According to LAK on r2SCAN geometries, an O atom (bonded to 1 In, 1 Ga and 1 Zn; 3.18 Å from the defect) at interstitial H (charge -1; as H on metal; nearest metals In at 1.7 Å, Zn at 2.8 Å, Ga at 3.6 Å and Ga at 3.8 Å) in low-density a-InGaZnO4 (ρ = 4.75 g/cm³) (remark: such values missed their lab check; a learned potential made the glass; usually not the lowest form at this charge) has a ¹⁷O quadrupole coupling C_Q (eQV_zz/h) of 4.95 MHz.